DFT results

DFT (PBE) predicts that an InSb$_{3}$Se$_{2}$Te$_{4}$(010) slab in Cm (4.2-Å-thick slab) has an average distance from each atom to its closest neighbor of 2.685 angstrom, a film thickness (nucleus to nucleus) of 6.706 angstrom and a shortest interatomic contact of 2.569 angstrom.